First-principles data

## Ti4VCo3 (Pmmm)
r²SCAN results
net spin moment: 0.00 Bohr magnetons per atom

## YbYGe2O7 (C2)
r²SCAN results
net spin moment: 0.09 Bohr magnetons per atom

## MnCo2Ga8 (Cmmm)
r²SCAN results
net spin moment: 0.00 Bohr magnetons per atom

## Fe5Co (P4/mmm)
r²SCAN results
net spin moment: 2.52 Bohr magnetons per atom

## Ta3MnAl2C (Fd-3m)
r²SCAN results
net spin moment: 0.32 Bohr magnetons per atom

## ZrTi2Sn (Cmcm)
r²SCAN results
net spin moment: 0.00 Bohr magnetons per atom

## CaCoGa3 (Pnma)
r²SCAN results
net spin moment: 0.00 Bohr magnetons per atom

## Y6ZnSb2 (P-62m)
r2SCAN+rVV10 results
net spin moment: 0.68 Bohr magnetons per atom

## Ag3IrBr7 (Cm)
r2SCAN+rVV10 results
net spin moment: 0.09 Bohr magnetons per atom

## La2Mn3Cu9P7 (P-6)
r²SCAN results
net spin moment: 0.23 Bohr magnetons per atom

## EuGa2Se2S2 (Cccm)
r2SCAN+rVV10 results
net spin moment: 0.00 Bohr magnetons per atom

## MnFeSn4 (I4/mcm)
r²SCAN results
net spin moment: 0.00 Bohr magnetons per atom